compound  space group  case  method  result
ordered Si<sub>0.5</sub>Ge<sub>0.25</sub>Sn<sub>0.25</sub>  No. 25  +2% uniaxial strain along [001]  PW91  ΔE vs. the undeformed cell 2.615 meV atom⁻¹; uniaxial stress σ (positive in tension) 1.739 GPa
wurtzite indium monophosphide  No. 186  -0.8% uniaxial strain along [1-100]  PBE  ΔE vs. the undeformed cell 0.439 meV atom⁻¹; uniaxial stress σ (positive in tension) -0.660 GPa
ordered Cs<sub>0.5</sub>Rb<sub>0.5</sub>I<sub>4</sub>  No. 7  -1% biaxial strain in the (001) plane  PBE  ΔE vs. the undeformed cell 0.295 meV atom⁻¹; average in-plane stress (tensile positive) -0.082 GPa
HgZn<sub>3</sub>Se<sub>2</sub>Te<sub>2</sub>  No. 156  +3% biaxial strain in the (0001) plane  PBEsol+U  ΔE vs. the undeformed cell 12.62 meV atom⁻¹; average in-plane stress (tensile positive) 2.514 GPa
Bi<sub>2</sub>O<sub>2</sub>Se (bismuth oxyselenide)  No. 139  +3.6% biaxial strain in the (110) plane, other dimensions held  PET-OMAD-S (machine-learned potential)  ΔE vs. the undeformed cell 25.21 meV atom⁻¹; average in-plane stress (tensile positive) 5.635 GPa
RuCo  No. 6  +1.5% biaxial strain in the (001) plane, other dimensions held  SevenNet-l3i5 (machine-learned potential)  ΔE vs. the undeformed cell 7.786 meV atom⁻¹; average in-plane stress (tensile positive) 6.178 GPa
Al<sub>3</sub>NPAs  No. 156  +1.2% uniaxial strain along [0001]  r2SCAN+D4  ΔE vs. the undeformed cell 1.681 meV atom⁻¹; uniaxial stress σ (positive in tension) 2.593 GPa
Cs<sub>2</sub>CdPbBr<sub>6</sub>  No. 123  -1.5% biaxial strain in the (100) plane  PBEsol  ΔE vs. the undeformed cell 3.350 meV atom⁻¹; average in-plane stress (tensile positive) -0.968 GPa
In<sub>2</sub>GaN<sub>3</sub>  No. 6  -2.4% uniaxial strain along [010]  PET-OMat-S (machine-learned potential)  ΔE vs. the undeformed cell 4.845 meV atom⁻¹; uniaxial stress σ (positive in tension) -4.498 GPa
GaHg  P213  +2% uniaxial strain along [001], other dimensions held  PET-OMAD-S (machine-learned potential)  ΔE vs. the undeformed cell -1.631 meV atom⁻¹; uniaxial stress σ (positive in tension) 0.113 GPa
GaAlN2  P3m1  +2% biaxial strain in the (0001) plane  PBE+D3  ΔE vs. the undeformed cell 11.35 meV atom⁻¹; average in-plane stress (tensile positive) 8.099 GPa
rutile manganese(IV) oxide  -  -1% uniaxial strain along [001]  MACE-MPA-0 (machine-learned potential)  ΔE vs. the undeformed cell 0.890 meV atom⁻¹; uniaxial stress σ (positive in tension) -2.946 GPa